Q: What does PBEsol on r²SCAN geometries give for magnesium impurity atoms dissolved in nickel monoaluminide (Pm-3m) (Δμi ≤ 0 and vacancy E_f ≥ 0 as the only bounds on the rich limits, no limits from other compounds) (remark: the same calculation in r2SCAN missed its lab check; this route is in doubt)?
A: The equilibrium activation energy of diffusion by Ni vacancies, from its most stable site (Ni-rich) is 6.20 eV, the equilibrium activation energy of diffusion by Al vacancies, from its most stable site (Ni-rich) is 2.83 eV, the equilibrium activation energy of diffusion by Ni vacancies, from its most stable site (Al-rich) is 2.85 eV and the equilibrium activation energy of diffusion by Al vacancies, from its most stable site (Al-rich) is 3.95 eV.